When PbZnSSe (Pmm2) is calculated with DFT-PBEsol, the hole mass (harmonic mean over directions) is 0.529 m_e. When hexagonal Ge₃Hf₃N₈ (P6̄, hexagonal) is calculated with rSCAN, the hole mass (harmonic mean over directions) is 1.361 m_e. When tetragonal ordered Cd₀.₅Zn₀.₅Se (P4̄m2, tetragonal) is calculated with r2SCAN+rVV10, the hole mass (harmonic mean over directions) is 0.248 m_e. When orthorhombic BaCaTi₂O₆ (Cmcm, orthorhombic) is calculated with LAK (remark: doubtful), the hole mass (harmonic mean over directions) is 1.640 m_e. We ran GLLB-SC on orthorhombic In₂GaP₃ (Imm2, orthorhombic) (+1.5% uniaxial strain along [100], other dimensions held) and found that its hole mass (harmonic mean over directions) is 0.211 m_e. We ran GFN1-xTB (tight binding) on GeSi2C3 (P63mc) (-2.4% biaxial strain in the (11-20) plane) and found that its hole mass (harmonic mean over directions) is 1.601 m_e, its energy relative to the unstrained cell is 18.10 meV/atom and its mean in-plane stress, positive in tension is -10.64 GPa. When monoclinic Si₂GeO₆ (C2, monoclinic) is calculated with DFT-PBEsol (remark: doubtful), the hole mass (harmonic mean over directions) is 3.358 m_e. When MgZnO2 (P-6m2) (-1.5% biaxial strain in the (10-10) plane) is calculated with DFT-PBEsol, the hole mass (harmonic mean over directions) is 1.006 m_e, the energy relative to the unstrained cell is 2.820 meV/atom and the mean in-plane stress, positive in tension is -2.603 GPa. We ran rev-vdW-DF2 on ScGe2SbS5 (P3m1) and found that its hole mass (harmonic mean over directions) is 1.258 m_e. When orthorhombic ordered Ge₁.₅Si₁.₅N₄ (Imm2, orthorhombic) (+0.75% shear strain between [001] and [010]) is calculated with PBE+D3, the hole mass (harmonic mean over directions) is 0.779 m_e. We ran DFT (r2SCAN) on BaAg2ZrTe4 (Cmm2) and found that its hole mass (harmonic mean over directions) is 0.583 m_e, its shear modulus (Hill average) is 9.95 GPa, its Young's modulus (Hill average) is 25.84 GPa, its Poisson's ratio (Hill average) is 0.299 and its longitudinal speed of sound in a polycrystal is 2.483 km/s. We ran r2SCAN+D3(BJ) on trigonal Al₄Te₂SeS (P3, trigonal) and found that its hole mass (harmonic mean over directions) is 0.352 m_e. We ran PBEsol+D3(BJ) on orthorhombic Ga₂Al₂P₃As (Amm2, orthorhombic) (+5.4% shear strain between [001] and [010]) and found that its hole mass (harmonic mean over directions) is 0.281 m_e, its energy relative to the unstrained cell is 11.22 meV/atom and its shear stress is 3.225 GPa. When rhombohedral Ga₂InN₃ (R3, rhombohedral) (+0.8% uniaxial strain along [0001]) is calculated with DFT (r2SCAN), the hole mass (harmonic mean over directions) is 0.337 m_e, the energy relative to the unstrained cell is 0.684 meV/atom and the uniaxial stress, positive in tension is 2.286 GPa. We ran DFT (LDA) on monoclinic ordered Sc₀.₈₇₅In₀.₁₂₅N (C2/m, monoclinic) (+2.25% uniaxial strain along [010], other dimensions held) and found that its hole mass (harmonic mean over directions) is 0.382 m_e. We ran DFT-PBEsol on YInGaN3 (Imm2) (remark: doubtful) and found that its hole mass (harmonic mean over directions) is 0.704 m_e.